Task: estimate the r2SCAN result for a Zn atom (bonded to 5 O; 2.53 Å from the defect) at interstitial H (charge -1; as a hydroxyl; nearest metals Zn at 2.5 Å, Ga at 2.8 Å, In at 2.9 Å, Zn at 3.0 Å and Ga at 3.1 Å) in InGaZnO<sub>4</sub> quenched into the amorphous state at 270 K ps⁻¹ (remark: such values missed their lab check; a learned potential made the glass; metals trap two of the electrons, and in HSE06 such forms are almost never as stable as charge +1; includes a lasting rearrangement of the glass).
Answer: electric quadrupole interaction constant C_Q(⁶⁷Zn) 22.8 MHz and electric field gradient asymmetry parameter 0.31